Computed values

MnRuO₄ (space group I4₁/a) by r2SCAN+U -> volume 9.9 Å³/atom
MnNi3H (space group Pm-3m) by PBE -> volume 9.6 Å³/atom
CaMnTe2 (space group P3m1) by r2SCAN -> volume 32.7 Å³/atom
CsCr₂F₆ (space group F222) by r2SCAN+U -> formation energy -2.93 eV/atom